Calculated properties

Within r2SCAN meta-GGA, calcium cobalt nickel oxide (Ca2CoNiO2) (I-42m, #121) (remark: doubtful: it includes the strain energy of another functional's geometry) is found to have an energy of mixing from CaNiO and CaCoO in the P42/mmc structure of 21.68 meV/atom.